Computed values

Q: What does DFT (r2SCAN) give for a Ga atom (bonded to 4 O; 2.84 Å from the defect) at interstitial H (charge +1; as a hydroxyl; nearest metals Ga at 2.4 Å, Zn at 2.5 Å, Ga at 2.7 Å, Ga at 2.8 Å and Zn at 2.8 Å) in amorphous Ga-Zn-O with Ga:Zn = 2:1 (remark: not checked against measurements; a learned potential made the glass; without the cell's charged background, about 0.2 eV higher per unit of positive charge; with the core hole its sign may differ)?
A: The initial-state Ga 1s core-level shift (CLS) from the mean Ga binding energy in the defect-free film is 0.10 eV and the defect-induced initial-state shift in the Ga 1s binding energy of the same atom is 0.24 eV.

Task: estimate the DFT (r2SCAN) result for a Ga atom (bonded to 4 O; 2.43 Å from the defect) at an O vacancy holding two H (charge +2; as one H on metal and a hydroxyl; the missing O was bonded to 3 Ga; nearest metals Ga at 1.8 Å, Ga at 1.9 Å, Ga at 2.4 Å, Ga at 3.1 Å and Ga at 3.5 Å) in amorphous form of Ga2O3 (remark: not checked against measurements; a learned potential made the glass; without the cell's charged background, about 0.2 eV higher per unit of positive charge; with the core hole its sign may differ).
Answer: initial-state Ga 1s core-level shift (CLS) from the mean Ga binding energy in the defect-free film -0.11 eV and defect-induced initial-state shift in the Ga 1s binding energy of the same atom 0.05 eV

Q: What does DFT (r2SCAN) give for a Ga atom (bonded to 4 O; 3.49 Å from the defect) at an O vacancy (charge 0; the missing O was bonded to 3 In; nearest metals In at 1.7 Å, In at 1.8 Å, In at 2.1 Å, Zn at 3.1 Å and In at 3.2 Å) in amorphous InGaZnO4 (remark: not checked against measurements; a learned potential made the glass; with the core hole its sign may differ)?
A: The initial-state Ga 1s core-level shift (CLS) from the mean Ga binding energy in the defect-free film is -0.05 eV and the defect-induced initial-state shift in the Ga 1s binding energy of the same atom is -0.10 eV.

Task: estimate the DFT (r2SCAN) result for a Ga atom (bonded to 4 O and 1 H; to 5 O without the defect; 1.89 Å from the defect) at an O vacancy holding one H (charge -1; as H on metal; the missing O was bonded to 1 In and 2 Ga; nearest metals Ga at 1.9 Å, Ga at 2.0 Å, In at 2.2 Å, In at 3.1 Å and Ga at 3.2 Å) in amorphous In-Ga oxide (In:Ga = 1:1) (remark: not checked against measurements; a learned potential made the glass; it may ionize in a larger cell; metals trap two of the electrons, and in HSE06 such forms are almost never as stable as charge +1; without the cell's charged background, about 0.2 eV higher per unit of positive charge; with the core hole its sign may differ).
Answer: initial-state Ga 1s core-level shift (CLS) from the mean Ga binding energy in the defect-free film 0.67 eV and defect-induced initial-state shift in the Ga 1s binding energy of the same atom 0.36 eV

Q: What does DFT (r2SCAN) give for a Ga atom (bonded to 4 O; 3.95 Å from the defect) at interstitial H (charge -1; as a hydroxyl; nearest metals Ga at 2.3 Å, Zn at 2.4 Å, Ga at 2.5 Å, Ga at 2.6 Å and Ga at 2.7 Å) in amorphous Ga-Zn-O with Ga:Zn = 5:1 (remark: not checked against measurements; a learned potential made the glass; metals trap two of the electrons, and in HSE06 such forms are almost never as stable as charge +1; includes a lasting rearrangement of the glass; without the cell's charged background, about 0.2 eV higher per unit of positive charge; with the core hole its sign may differ)?
A: The initial-state Ga 1s core-level shift (CLS) from the mean Ga binding energy in the defect-free film is 0.20 eV and the defect-induced initial-state shift in the Ga 1s binding energy of the same atom is 0.02 eV.

Q: What does DFT (r2SCAN) give for a Ga atom (with a share of the trapped electrons; neighbours O at 1.86, 1.91 and 1.95 Å; nearest metal In at 2.60 Å; 2.54 Å from the defect) at an O vacancy holding one H (charge -1; as H on metal; the missing O was bonded to 2 In, 1 Ga and 1 Zn; nearest metals In at 2.0 Å, Zn at 2.0 Å, Ga at 2.5 Å, In at 2.6 Å and Zn at 3.1 Å) in a-InGaZnO (In:Ga:Zn = 1:3:6) (remark: not checked against measurements; a learned potential made the glass; the structure isn't a minimum in HSE06; metals trap two of the electrons, and in HSE06 such forms are almost never as stable as charge +1; includes a lasting rearrangement of the glass; without the cell's charged background, about 0.2 eV higher per unit of positive charge; with the core hole its sign may differ)?
A: The initial-state Ga 1s core-level shift (CLS) from the mean Ga binding energy in the defect-free film is -0.03 eV and the defect-induced initial-state shift in the Ga 1s binding energy of the same atom is 0.38 eV.

Q: What does DFT (r2SCAN) give for a Ga atom (bonded to 4 O; 2.71 Å from the defect) at interstitial H (charge -1; as H on metal; nearest metals In at 1.8 Å, Ga at 2.2 Å, Ga at 2.7 Å, Zn at 3.1 Å and In at 3.1 Å) in amorphous In-Ga-Zn oxide (In:Ga:Zn = 1:2:1) (remark: not checked against measurements; a learned potential made the glass; usually not the lowest form at this charge; without the cell's charged background, about 0.2 eV higher per unit of positive charge; with the core hole its sign may differ)?
A: The initial-state Ga 1s core-level shift (CLS) from the mean Ga binding energy in the defect-free film is 0.13 eV and the defect-induced initial-state shift in the Ga 1s binding energy of the same atom is -0.19 eV.

Task: estimate the DFT (r2SCAN) result for a Ga atom (bonded to 4 O; 3.24 Å from the defect) at an O vacancy (charge +2; the missing O was bonded to 1 In, 1 Ga and 2 Zn; nearest metals Zn at 2.3 Å, Zn at 2.3 Å, Ga at 2.9 Å, Ga at 3.2 Å and In at 3.7 Å) in amorphous In-Ga-Zn oxide (In:Ga:Zn = 4:2:3) (remark: not checked against measurements; a learned potential made the glass; includes a lasting rearrangement of the glass; without the cell's charged background, about 0.2 eV higher per unit of positive charge; with the core hole its sign may differ).
Answer: initial-state Ga 1s core-level shift (CLS) from the mean Ga binding energy in the defect-free film 0.37 eV and defect-induced initial-state shift in the Ga 1s binding energy of the same atom 0.07 eV

Task: estimate the DFT (r2SCAN) result for a Ga atom (bonded to 4 O; 3.88 Å from the defect) at an O vacancy holding two H (charge +2; as one H on metal and a hydroxyl; the missing O was bonded to 4 Zn; nearest metals Zn at 2.0 Å, Zn at 2.3 Å, Zn at 2.3 Å, Zn at 2.3 Å and Zn at 3.5 Å) in a-InGaZnO (In:Ga:Zn = 1:1:4) (remark: not checked against measurements; a learned potential made the glass; without the cell's charged background, about 0.2 eV higher per unit of positive charge; with the core hole its sign may differ).
Answer: initial-state Ga 1s core-level shift (CLS) from the mean Ga binding energy in the defect-free film 0.10 eV and defect-induced initial-state shift in the Ga 1s binding energy of the same atom -0.05 eV

Task: estimate the DFT (r2SCAN) result for a Ga atom (bonded to 4 O; 3.03 Å from the defect) at interstitial H (charge -1; as a hydroxyl; nearest metals In at 2.6 Å, In at 2.8 Å, In at 2.9 Å, Ga at 3.0 Å and In at 3.1 Å) in a-InGaZnO (In:Ga:Zn = 2:2:1) (remark: not checked against measurements; a learned potential made the glass; the structure isn't a minimum in HSE06; metals trap two of the electrons, and in HSE06 such forms are almost never as stable as charge +1; includes a lasting rearrangement of the glass; without the cell's charged background, about 0.2 eV higher per unit of positive charge; with the core hole its sign may differ).
Answer: initial-state Ga 1s core-level shift (CLS) from the mean Ga binding energy in the defect-free film -0.24 eV and defect-induced initial-state shift in the Ga 1s binding energy of the same atom -0.33 eV

Task: estimate the DFT (r2SCAN) result for a Ga atom (bonded to 4 O; 3.83 Å from the defect) at an O vacancy (charge 0; the missing O was bonded to 1 Ga and 2 Zn; nearest metals Ga at 1.4 Å, Zn at 1.6 Å, Zn at 2.2 Å, Ga at 3.1 Å and Ga at 3.5 Å) in amorphous Ga-Zn-O with Ga:Zn = 1:1 (remark: not checked against measurements; a learned potential made the glass; with the core hole its sign may differ).
Answer: initial-state Ga 1s core-level shift (CLS) from the mean Ga binding energy in the defect-free film 0.00 eV and defect-induced initial-state shift in the Ga 1s binding energy of the same atom -0.12 eV

Q: What does DFT (r2SCAN) give for a Ga atom (bonded to 4 O; 3.80 Å from the defect) at an O vacancy (charge +2; the missing O was bonded to 1 In and 2 Ga; nearest metals Ga at 1.8 Å, Ga at 2.2 Å, In at 2.7 Å, Ga at 3.5 Å and Ga at 3.5 Å) in amorphous In-Ga-O with In:Ga = 1:2 (remark: not checked against measurements; a learned potential made the glass; includes a lasting rearrangement of the glass; without the cell's charged background, about 0.2 eV higher per unit of positive charge; with the core hole its sign may differ)?
A: The initial-state Ga 1s core-level shift (CLS) from the mean Ga binding energy in the defect-free film is 0.01 eV and the defect-induced initial-state shift in the Ga 1s binding energy of the same atom is -0.14 eV.